First-principles data

lone Re ad-atom directly on MgO(100), with no layer in between
functional: r2SCAN+rVV10
distance to the closest O atom at the transition state for the easiest surface hop: 2.57 Å
vertical distance above the clean surface's outermost atom at the saddle of the minimum-barrier hop: 2.20 Å
Bader charge at the saddle point for the most favorable hop: -0.13 e
abs(μ_spin) on the adatom (Hirshfeld, easiest-hop saddle): 4.64 Bohr magnetons

single H adatom on the bare anatase TiO2(101) surface
functional: r2SCAN+rVV10
nearest-neighbour distance to O at the preferred adsorption site: 0.97 Å
adsorption height at the most stable site, measured from the clean surface's topmost atom: 0.56 Å
Bader charge in the ground-state adsorption site: 0.61 e
size of the adatom's Hirshfeld spin moment at its lowest-energy binding site: 0.00 Bohr magnetons

isolated W atom adsorbed on the bare (10-10) facet of wurtzite ZnO
functional: r2SCAN+rVV10
remark: a lower site may have been missed; the adatom is metastable, as it's lower once it enters or rearranges the surface; may depend on the cell and k-mesh
nearest-neighbour distance to O at the preferred adsorption site: 1.87 Å
adsorption height at the most stable site, measured from the clean surface's topmost atom: 1.24 Å
Bader charge in the ground-state adsorption site: 0.99 e
size of the adatom's Hirshfeld spin moment at its lowest-energy binding site: 2.57 Bohr magnetons

a single Ge adatom on bare α-Al2O3(0001)
functional: r2SCAN+rVV10
distance to the closest O atom at the transition state for the easiest surface hop: 2.11 Å
vertical distance above the clean surface's outermost atom at the saddle of the minimum-barrier hop: 1.75 Å
Bader charge at the saddle point for the most favorable hop: 0.08 e
abs(μ_spin) on the adatom (Hirshfeld, easiest-hop saddle): 0.00 Bohr magnetons